1. rhombohedral CaSc2ZrO6 in R3: HISS calculated smallest direct gap 7.104 eV
2. palmierite-type Ba3Nb2O8, (10-10) biaxial strain, ε = -2%: DSH calculated smallest direct gap 7.735 eV
3. orthorhombic Al4NP2As in Pmm2, ε_[001] = -0.5%, uniaxial: r2SCAN calculated smallest direct gap 1.252 eV
4. monoclinic SnSi3O8 in C2/m: DD-r2SCANH calculated smallest direct gap 6.940 eV